Computed values

compound, system, method, remark, result
H interstitial close to the Si(110)/SiO2 interface, "0.0 Å into Si, measured from interface 2, 1 O bonds (q = +1), 1 Si bonds (q = -1)", TASK, one site in one model; a metastable level in HSE06; a charge may be bound only by the small cell; its depth differs with its charge; the same calculation in HSE06 missed its lab check, transition level above valence band of Si (+1/0) 0.64 eV
Si DB with three Si nearest neighbours near the interface of Si(001)/SiO2/HfO2:Al, "d = 0.7 Å into Si, interface 1: upper Si(001)/SiO2", HSE06, one site in one model; this method failed its lab check, transition level above valence band of Si (0/-1) 0.86 eV; transition level below conduction band of Si (0/-1) 0.27 eV; transition level above valence band of amorphous SiO2 (0/-1) 4.46 eV; transition level below conduction band of amorphous SiO2 (0/-1) 3.01 eV; transition level above valence band of amorphous HfO2 (0/-1) 4.22 eV; transition level below conduction band of amorphous HfO2 (0/-1) 1.33 eV